* I2 Tl1 (11-1) surface in P2_1/c: r²SCAN+rVV10 (remark: perhaps lowered by a distortion) surface energy 0.2 J/m2